DFT results

Task: estimate the HSE06 hybrid DFT result for VNO in I41md.
Answer: electron effective mass 0.49 mₑ

Task: estimate the rVV10 result for Fe2I6Pb in C2/m.
Answer: mean atomic volume 36.0 Å3/atom

Task: estimate the PBEsol+DMFT result for MnO6SeSr2 in I4/m (remark: not the ground state).
Answer: calculated energy band gap 0.58 eV

Task: estimate the optB88-vdW result for Ga3PdSr2 in Pmm2 (remark: doubtful: it relaxed to a cell whose proportions differ from the given one's by over 8%).
Answer: ΔEf -0.62 eV atom⁻¹